Compound; Symmetry; Theory; Volume per atom [Å3/atom]
BIn3Sb2As2; Amm2, No. 38; r²SCAN; 27.4